one Ru_Si substitutional defect at 0.3 Å depth under the C49-TiSi2(021) surface with Si termination, axis setting a < c < b by BEEF-vdW on rescaled rev-vdW-DF2 geometries (remark: the same calculation in rev-vdW-DF2 missed its lab check on pure metals; the real surface would probably be partly covered by its own adatoms) -> substitution energy (Ru taken from solid Ru, Si returned to solid Si) 0.59 eV, segregation energy (from the like site 5.1 Å deep, negative if this site is favored) -0.18 eV
α-alumina, H_i–Ca_Al center, charge -1, spin 1/2, about C1 symmetry, nucleus: O with 4 Al at 1.86 to 1.98 Å and 1 H at 2.06 Å, 2.06 Å from the atom with the most spin, the lower in isotropic coupling's size of 2 such by HSE06 hybrid DFT (remark: this charge is never the stable one) -> principal ¹⁷O hyperfine value (smallest in size) -28.0 MHz, principal ¹⁷O hyperfine value (middle in size) -28.1 MHz, principal ¹⁷O hyperfine value (largest in size) -54.7 MHz, core-polarization part of the isotropic ¹⁷O hyperfine coupling 6.52 MHz
vanadium impurity at the CSL Σ7 (21-30)[0001] symmetric tilt boundary in close-packed hexagonal ruthenium, 0.61 nm² per solute atom by RPBE (remark: only its sign in r2SCAN was checked against measurements; the host has moments that may be an artifact) -> Rice-Wang change in the work of separation per solute atom (negative if embrittling) (solute at its most stable site on either fracture surface) -0.07 eV
amorphous Al2O3 film on amorphous In3GaZn2O8, In atom (bonded to 4 O at 2.14 to 2.44 Å and 1 Ga at 2.71 Å; 1.9 Å from the defect's centre; 0.3 Å into the amorphous In3GaZn2O8 from the interface) at an O vacancy (charge 0; 1.1 Å into the amorphous In3GaZn2O8 from the interface) in a stack by HSE06 hybrid DFT (remark: one small model of the interface; includes a wider rearrangement of the stack; atoms move off their sites) -> intrinsic-atomic-orbital (IAO) charge of In (ground state) 0.89 e
α-SiO2 (cristobalite) (101) functionalized with 4.9 NH2 groups per nm², etch step (*O)2SiF2 + HF(g) → (*O)SiF3 + *OH (HF breaking the Si-O back bond, with a neighbouring group of the surface as the proton's relay; once the site has reacted with 1 HF), lateral cell size: 1.63 nm² by r2SCAN+rVV10 (remark: not checked against measurements; the surface is metastable, as it has a lower form) -> adsorption energy before reaction (negative if bound) -0.67 eV, reaction energy (from the separated reactants to the product) -0.50 eV
zincblende gallium arsenide [#216], Se_As–N_As center, defect charge of +1 by r2SCAN meta-GGA (remark: such values missed their lab check, which had only other elements; one k-point can split like atoms by about 0.3 eV) -> initial-state Ga 2p binding-energy shift from the perfect crystal (one atom 1.3 Å from the defect's centre) 1.02 eV, initial-state Ga 2p binding-energy shift from the perfect crystal (mean over 2 atoms 2.9 Å from the defect's centre) 0.68 eV, initial-state Ga 2p binding-energy shift from the perfect crystal (mean over 2 atoms 3.3 Å from the defect's centre) 0.53 eV, initial-state Ga 2p binding-energy shift from the perfect crystal (one atom 3.9 Å from the defect's centre) 0.65 eV, initial-state Ga 2p binding-energy shift from the perfect crystal (one atom 4.4 Å from the defect's centre) 0.65 eV, initial-state Ga 2p binding-energy shift from the perfect crystal (one atom 5.1 Å from the defect's centre) 0.30 eV
pristine (10-10) facet of hexagonal wurtzite ZnO, etch step SF4(g) → F (on 2 Zn) + SF3 (on 1 O) (SF4 breaking its S-F bond), lateral cell size: 1.34 nm² by r2SCAN+rVV10 (remark: not checked against measurements) -> reaction energy (from the separated reactants to the product) -1.48 eV
wurtzite GaN [P63mc], Mn on Ga's site next to a vacancy of N, charge +1, spin 2, about Cs symmetry, nucleus: Ga with 4 N at 1.94 to 1.98 Å, 3.19 Å from the atom with the most spin, mean of 2 alike by PBEsol on HSE06 geometries (remark: the isotropic part lacks core polarization) -> isotropic ⁶⁹Ga hyperfine coupling a 19.8 MHz, axial ⁶⁹Ga hyperfine coupling b (A∥ = a + 2b) 1.48 MHz